A15 V₃As (Pm3̄n, cubic), r2SCAN-optimized geometry; PBEsol + Boltzmann transport with a constant mean free path (remark: the same calculation in r2SCAN missed its lab check); ordinary weak-field Hall coefficient at 295 K (negative if electron-like): 4.60 ×10⁻¹⁰ m³/C
CdAuSr (Pnma, orthorhombic), at the r2SCAN equilibrium geometry, lattice constants ordered b < a < c; r2SCAN with spin–orbit coupling + Boltzmann transport with a constant relaxation time (remark: the same calculation in r2SCAN missed its lab check on Hall coefficients for a constant mean free path); ordinary weak-field Hall coefficient at 295 K (negative if electron-like) (field along a): 6.58 ×10⁻¹⁰ m³/C; ordinary weak-field Hall coefficient at 295 K (negative if electron-like) (field along b): -4.40 ×10⁻¹⁰ m³/C; ordinary weak-field Hall coefficient at 295 K (negative if electron-like) (field along c): 1.77 ×10⁻¹⁰ m³/C; ordinary weak-field Hall coefficient at 295 K (negative if electron-like) (averaged over directions): 1.32 ×10⁻¹⁰ m³/C
AlB2-type LuB₂ (P6/mmm, hexagonal), r2SCAN-optimized geometry; PBEsol + Boltzmann transport with a constant mean free path (remark: the same calculation in r2SCAN missed its lab check); ordinary weak-field Hall coefficient at 295 K (negative if electron-like) (field along a): 0.196 ×10⁻¹⁰ m³/C; ordinary weak-field Hall coefficient at 295 K (negative if electron-like) (field along c): 0.075 ×10⁻¹⁰ m³/C; ordinary weak-field Hall coefficient at 295 K (negative if electron-like) (averaged over directions): 0.156 ×10⁻¹⁰ m³/C
Zr2Si (I4/mcm), r2SCAN structure; PBEsol + Boltzmann transport with a constant mean free path (remark: the same calculation in r2SCAN missed its lab check; a component's sign depends on the scattering that is assumed; so anisotropic that a polycrystal's value can lie far from the mean); ordinary weak-field Hall coefficient at 295 K (negative if electron-like) (field along a): 0.200 ×10⁻¹⁰ m³/C; ordinary weak-field Hall coefficient at 295 K (negative if electron-like) (field along c): 8.13 ×10⁻¹⁰ m³/C; ordinary weak-field Hall coefficient at 295 K (negative if electron-like) (averaged over directions): 2.85 ×10⁻¹⁰ m³/C
Co₂LaB₂ (I4/mmm, tetragonal), r2SCAN-optimized geometry; r2SCAN with spin–orbit coupling + Boltzmann transport with a constant relaxation time (remark: the same calculation in r2SCAN missed its lab check on Hall coefficients for a constant mean free path); ordinary weak-field Hall coefficient at 295 K (negative if electron-like) (field along a): 0.138 ×10⁻¹⁰ m³/C; ordinary weak-field Hall coefficient at 295 K (negative if electron-like) (field along c): 4.30 ×10⁻¹⁰ m³/C; ordinary weak-field Hall coefficient at 295 K (negative if electron-like) (averaged over directions): 1.52 ×10⁻¹⁰ m³/C
L10 ZnPt; RPBE + Boltzmann transport with electron-phonon scattering (remark: the same calculation in r2SCAN missed its lab check on Hall coefficients for a constant mean free path); ordinary weak-field Hall coefficient at 295 K (negative if electron-like) (field along a): -0.062 ×10⁻¹⁰ m³/C; ordinary weak-field Hall coefficient at 295 K (negative if electron-like) (field along c): 1.93 ×10⁻¹⁰ m³/C; ordinary weak-field Hall coefficient at 295 K (negative if electron-like) (averaged over directions): 0.603 ×10⁻¹⁰ m³/C; phonon-limited Hall mobility at 295 K (from the means over directions): 17 cm²/(V s)
L12 Tl₃La, r2SCAN-optimized geometry; PBEsol + Boltzmann transport with a constant relaxation time (remark: the same calculation in r2SCAN missed its lab check on Hall coefficients for a constant mean free path; the mean Hall coefficient's sign depends on the scattering that is assumed); ordinary weak-field Hall coefficient at 295 K (negative if electron-like): -3.29 ×10⁻¹⁰ m³/C
Mg3Ru2 (P4132), r2SCAN structure; LAK + Boltzmann transport with a constant relaxation time (remark: the same calculation in r2SCAN missed its lab check on Hall coefficients for a constant mean free path; the mean Hall coefficient's sign depends on the scattering that is assumed); ordinary weak-field Hall coefficient at 295 K (negative if electron-like): -1.28 ×10⁻¹⁰ m³/C
Ir3Ge7-type Mo₃Sb₇, r2SCAN-optimized geometry; LAK + Boltzmann transport with a constant relaxation time (remark: the same calculation in r2SCAN missed its lab check on Hall coefficients for a constant mean free path); ordinary weak-field Hall coefficient at 295 K (negative if electron-like): -0.070 ×10⁻¹⁰ m³/C
Ag₅Sr (P6/mmm, hexagonal), r2SCAN-optimized geometry; LAK + Boltzmann transport with a constant relaxation time (remark: the same calculation in r2SCAN missed its lab check on Hall coefficients for a constant mean free path); ordinary weak-field Hall coefficient at 295 K (negative if electron-like) (field along a): -0.479 ×10⁻¹⁰ m³/C; ordinary weak-field Hall coefficient at 295 K (negative if electron-like) (field along c): -1.94 ×10⁻¹⁰ m³/C; ordinary weak-field Hall coefficient at 295 K (negative if electron-like) (averaged over directions): -0.965 ×10⁻¹⁰ m³/C
Pb₂Pd₃As (Cmc2₁, orthorhombic), r2SCAN-relaxed structure, c < b < a; LAK + Boltzmann transport with a constant mean free path (remark: the same calculation in r2SCAN missed its lab check); ordinary weak-field Hall coefficient at 295 K (negative if electron-like) (field along a): -4.62 ×10⁻¹⁰ m³/C; ordinary weak-field Hall coefficient at 295 K (negative if electron-like) (field along b): -3.31 ×10⁻¹⁰ m³/C; ordinary weak-field Hall coefficient at 295 K (negative if electron-like) (field along c): -0.848 ×10⁻¹⁰ m³/C; ordinary weak-field Hall coefficient at 295 K (negative if electron-like) (averaged over directions): -2.93 ×10⁻¹⁰ m³/C
Ru₂YP₂ (I4/mmm, tetragonal), r2SCAN-optimized geometry; LAK + Boltzmann transport with a constant relaxation time (remark: the same calculation in r2SCAN missed its lab check on Hall coefficients for a constant mean free path); ordinary weak-field Hall coefficient at 295 K (negative if electron-like) (field along a): 5.39 ×10⁻¹⁰ m³/C; ordinary weak-field Hall coefficient at 295 K (negative if electron-like) (field along c): 2.54 ×10⁻¹⁰ m³/C; ordinary weak-field Hall coefficient at 295 K (negative if electron-like) (averaged over directions): 4.44 ×10⁻¹⁰ m³/C
Ag₄Sc (I4/m, tetragonal), r2SCAN-optimized geometry; r2SCAN with spin–orbit coupling + Boltzmann transport with a constant mean free path (remark: the same calculation in r2SCAN missed its lab check; a component's sign depends on the scattering that is assumed); ordinary weak-field Hall coefficient at 295 K (negative if electron-like) (field along a): 3.39 ×10⁻¹⁰ m³/C; ordinary weak-field Hall coefficient at 295 K (negative if electron-like) (field along c): 1.27 ×10⁻¹⁰ m³/C; ordinary weak-field Hall coefficient at 295 K (negative if electron-like) (averaged over directions): 2.69 ×10⁻¹⁰ m³/C
CsCl-type PbLi, r2SCAN-optimized geometry; PBEsol + Boltzmann transport with a constant relaxation time (remark: the same calculation in r2SCAN missed its lab check on Hall coefficients for a constant mean free path; the lattice has imaginary phonons at 295 K in one or more functionals); ordinary weak-field Hall coefficient at 295 K (negative if electron-like): -0.236 ×10⁻¹⁰ m³/C
Rh₂CaGe₂ (I4/mmm, tetragonal), r2SCAN-optimized geometry; PBEsol + Boltzmann transport with a constant mean free path (remark: the same calculation in r2SCAN missed its lab check; the mean Hall coefficient's sign depends on the scattering that is assumed); ordinary weak-field Hall coefficient at 295 K (negative if electron-like) (field along a): 2.28 ×10⁻¹⁰ m³/C; ordinary weak-field Hall coefficient at 295 K (negative if electron-like) (field along c): -6.53 ×10⁻¹⁰ m³/C; ordinary weak-field Hall coefficient at 295 K (negative if electron-like) (averaged over directions): -0.656 ×10⁻¹⁰ m³/C
PtTe₂ (P3̄m1, trigonal), r2SCAN-optimized geometry; HSE06 + Boltzmann transport with a constant mean free path (remark: the same calculation in r2SCAN missed its lab check; without dispersion, so weakly bound layers or chains may lie too far apart); ordinary weak-field Hall coefficient at 295 K (negative if electron-like) (field along a): -14.7 ×10⁻¹⁰ m³/C; ordinary weak-field Hall coefficient at 295 K (negative if electron-like) (field along c): -9.97 ×10⁻¹⁰ m³/C; ordinary weak-field Hall coefficient at 295 K (negative if electron-like) (averaged over directions): -13.2 ×10⁻¹⁰ m³/C
Pb₃Ba₅ (I4/mcm, tetragonal), r2SCAN-optimized geometry; r2SCAN + Boltzmann transport with a constant mean free path (remark: this method missed its lab check; the structure isn't fully relaxed; its Fermi surface is small, so slight doping could change this greatly; the bands' parts of the mean Hall coefficient nearly cancel, so unequal scattering could change even its sign; so anisotropic that a polycrystal's value can lie far from the mean); ordinary weak-field Hall coefficient at 295 K (negative if electron-like) (field along a): -102 ×10⁻¹⁰ m³/C; ordinary weak-field Hall coefficient at 295 K (negative if electron-like) (field along c): 161 ×10⁻¹⁰ m³/C; ordinary weak-field Hall coefficient at 295 K (negative if electron-like) (averaged over directions): -14.7 ×10⁻¹⁰ m³/C
YRh4B4 (P42/nmc), r2SCAN structure; HSE06 + Boltzmann transport with a constant relaxation time (remark: the same calculation in r2SCAN missed its lab check on Hall coefficients for a constant mean free path); ordinary weak-field Hall coefficient at 295 K (negative if electron-like) (field along a): -1.17 ×10⁻¹⁰ m³/C; ordinary weak-field Hall coefficient at 295 K (negative if electron-like) (field along c): -3.41 ×10⁻¹⁰ m³/C; ordinary weak-field Hall coefficient at 295 K (negative if electron-like) (averaged over directions): -1.92 ×10⁻¹⁰ m³/C
OsNbTe₄ (Pmn2₁, orthorhombic), r2SCAN-relaxed structure, a < b < c; HSE06 + Boltzmann transport with a constant relaxation time (remark: the same calculation in r2SCAN missed its lab check on Hall coefficients for a constant mean free path; without dispersion, so weakly bound layers or chains may lie too far apart; so anisotropic that a polycrystal's value can lie far from the mean); ordinary weak-field Hall coefficient at 295 K (negative if electron-like) (field along a): 42.6 ×10⁻¹⁰ m³/C; ordinary weak-field Hall coefficient at 295 K (negative if electron-like) (field along b): 22.5 ×10⁻¹⁰ m³/C; ordinary weak-field Hall coefficient at 295 K (negative if electron-like) (field along c): 15.2 ×10⁻¹⁰ m³/C; ordinary weak-field Hall coefficient at 295 K (negative if electron-like) (averaged over directions): 26.8 ×10⁻¹⁰ m³/C
Ca2Pd2Ge (Fdd2), r2SCAN structure, axes c < a < b; r2SCAN + Boltzmann transport with a constant mean free path (remark: this method missed its lab check; the mean Hall coefficient's sign depends on the scattering that is assumed; so anisotropic that a polycrystal's value can lie far from the mean); ordinary weak-field Hall coefficient at 295 K (negative if electron-like) (field along a): -54.1 ×10⁻¹⁰ m³/C; ordinary weak-field Hall coefficient at 295 K (negative if electron-like) (field along b): -35.5 ×10⁻¹⁰ m³/C; ordinary weak-field Hall coefficient at 295 K (negative if electron-like) (field along c): -4.29 ×10⁻¹⁰ m³/C; ordinary weak-field Hall coefficient at 295 K (negative if electron-like) (averaged over directions): -31.3 ×10⁻¹⁰ m³/C
Sn₂Cu₅S₇ (C2, monoclinic), r2SCAN-relaxed structure, b < c < a; PBEsol + Boltzmann transport with a constant mean free path (remark: the same calculation in r2SCAN missed its lab check); ordinary weak-field Hall coefficient at 295 K (negative if electron-like) (averaged over directions): 11.1 ×10⁻¹⁰ m³/C
tetragonal Mo₅Si₃, r2SCAN-optimized geometry; r2SCAN with spin–orbit coupling + Boltzmann transport with a constant mean free path (remark: the same calculation in r2SCAN missed its lab check); ordinary weak-field Hall coefficient at 295 K (negative if electron-like) (field along a): -2.79 ×10⁻¹⁰ m³/C; ordinary weak-field Hall coefficient at 295 K (negative if electron-like) (field along c): 0.961 ×10⁻¹⁰ m³/C; ordinary weak-field Hall coefficient at 295 K (negative if electron-like) (averaged over directions): -1.54 ×10⁻¹⁰ m³/C
Bi₂Zr (Pnnm, orthorhombic), r2SCAN-relaxed structure, c < a < b; HSE06 + Boltzmann transport with a constant relaxation time (remark: the same calculation in r2SCAN missed its lab check on Hall coefficients for a constant mean free path; without dispersion, so weakly bound layers or chains may lie too far apart; the mean Hall coefficient's sign depends on the scattering that is assumed; so anisotropic that a polycrystal's value can lie far from the mean); ordinary weak-field Hall coefficient at 295 K (negative if electron-like) (field along a): -5.66 ×10⁻¹⁰ m³/C; ordinary weak-field Hall coefficient at 295 K (negative if electron-like) (field along b): -18.5 ×10⁻¹⁰ m³/C; ordinary weak-field Hall coefficient at 295 K (negative if electron-like) (field along c): -27.6 ×10⁻¹⁰ m³/C; ordinary weak-field Hall coefficient at 295 K (negative if electron-like) (averaged over directions): -17.2 ×10⁻¹⁰ m³/C
cementite-type Pd₃Si, r2SCAN-relaxed structure, c < a < b; PBEsol + Boltzmann transport with a constant relaxation time (remark: the same calculation in r2SCAN missed its lab check on Hall coefficients for a constant mean free path); ordinary weak-field Hall coefficient at 295 K (negative if electron-like) (field along a): 13.8 ×10⁻¹⁰ m³/C; ordinary weak-field Hall coefficient at 295 K (negative if electron-like) (field along b): -8.89 ×10⁻¹⁰ m³/C; ordinary weak-field Hall coefficient at 295 K (negative if electron-like) (field along c): 8.97 ×10⁻¹⁰ m³/C; ordinary weak-field Hall coefficient at 295 K (negative if electron-like) (averaged over directions): 4.64 ×10⁻¹⁰ m³/C
Re₃B (Cmcm, orthorhombic), r²SCAN geometry, a < c < b setting; PBEsol + Boltzmann transport with a constant mean free path (remark: the same calculation in r2SCAN missed its lab check; so anisotropic that a polycrystal's value can lie far from the mean); ordinary weak-field Hall coefficient at 295 K (negative if electron-like) (field along a): -1.94 ×10⁻¹⁰ m³/C; ordinary weak-field Hall coefficient at 295 K (negative if electron-like) (field along b): -0.006 ×10⁻¹⁰ m³/C; ordinary weak-field Hall coefficient at 295 K (negative if electron-like) (field along c): -1.59 ×10⁻¹⁰ m³/C; ordinary weak-field Hall coefficient at 295 K (negative if electron-like) (averaged over directions): -1.18 ×10⁻¹⁰ m³/C
dhcp La, r2SCAN-optimized geometry; LAK + Boltzmann transport with a constant relaxation time (remark: the same calculation in r2SCAN missed its lab check on Hall coefficients for a constant mean free path; the structure isn't fully relaxed; the lattice has imaginary phonons at 295 K in one or more functionals); ordinary weak-field Hall coefficient at 295 K (negative if electron-like) (field along a): 0.060 ×10⁻¹⁰ m³/C; ordinary weak-field Hall coefficient at 295 K (negative if electron-like) (field along c): -2.71 ×10⁻¹⁰ m³/C; ordinary weak-field Hall coefficient at 295 K (negative if electron-like) (averaged over directions): -0.864 ×10⁻¹⁰ m³/C
C54 TiGe2 (Fddd), r2SCAN structure, axes a < b < c; r2SCAN + Boltzmann transport with a constant mean free path (remark: this method missed its lab check; the mean Hall coefficient's sign depends on the scattering that is assumed); ordinary weak-field Hall coefficient at 295 K (negative if electron-like) (field along a): 2.26 ×10⁻¹⁰ m³/C; ordinary weak-field Hall coefficient at 295 K (negative if electron-like) (field along b): 1.76 ×10⁻¹⁰ m³/C; ordinary weak-field Hall coefficient at 295 K (negative if electron-like) (field along c): 0.968 ×10⁻¹⁰ m³/C; ordinary weak-field Hall coefficient at 295 K (negative if electron-like) (averaged over directions): 1.66 ×10⁻¹⁰ m³/C
Heusler SnCuRh₂ (Fm3̄m, cubic), r2SCAN-optimized geometry; HSE06 + Boltzmann transport with a constant relaxation time (remark: the same calculation in r2SCAN missed its lab check on Hall coefficients for a constant mean free path); ordinary weak-field Hall coefficient at 295 K (negative if electron-like): 3.19 ×10⁻¹⁰ m³/C
B2 InPd, r2SCAN-optimized geometry; r2SCAN with spin–orbit coupling + Boltzmann transport with a constant relaxation time (remark: the same calculation in r2SCAN missed its lab check on Hall coefficients for a constant mean free path); ordinary weak-field Hall coefficient at 295 K (negative if electron-like): 0.470 ×10⁻¹⁰ m³/C
MoZn7 (Fm-3m), r2SCAN structure; r2SCAN + Boltzmann transport with a constant relaxation time (remark: this method missed its lab check on Hall coefficients for a constant mean free path); ordinary weak-field Hall coefficient at 295 K (negative if electron-like): -6.03 ×10⁻¹⁰ m³/C
HgPd (P2₁3, cubic), r2SCAN-optimized geometry; r2SCAN with spin–orbit coupling + Boltzmann transport with a constant mean free path (remark: the same calculation in r2SCAN missed its lab check); ordinary weak-field Hall coefficient at 295 K (negative if electron-like): -1.57 ×10⁻¹⁰ m³/C
PdHf₂ (I4/mmm, tetragonal), r2SCAN-optimized geometry; LAK + Boltzmann transport with a constant relaxation time (remark: the same calculation in r2SCAN missed its lab check on Hall coefficients for a constant mean free path); ordinary weak-field Hall coefficient at 295 K (negative if electron-like) (field along a): 2.44 ×10⁻¹⁰ m³/C; ordinary weak-field Hall coefficient at 295 K (negative if electron-like) (field along c): -1.76 ×10⁻¹⁰ m³/C; ordinary weak-field Hall coefficient at 295 K (negative if electron-like) (averaged over directions): 1.04 ×10⁻¹⁰ m³/C